AlH3F adsorbed on Al-terminated D023-ZrAl3(110)
functional: rev-vdW-DF2
d<sub>max</sub>(Al-H) within the adsorbate: 1.86 angstrom